Simulation summary

Crystal, Symmetry, Method, Remark, Magnetization M [μ_B/atom]
lithium metaarsenate (LiAsO3), R3c, hybrid DFT (HSE06), -, 0.00
I2LaLuO2, P4mm, r2SCAN+D4, -, 0.00
As2BeSi2, I-4m2, DFT (r2SCAN), -, 0.00
As2SrZn, Imm2, r2SCAN+rVV10, -, 0.00
NdBO3, Pnma, DFT (r2SCAN), 4f moments left out, 0.00
CaS2Y, R-3m, DFT (r2SCAN), -, 0.00
KO8P2Ta, R-3, DFT (r2SCAN), -, 0.00
HgNi3RbS2, R-3m, DFT (PBEsol), -, 0.00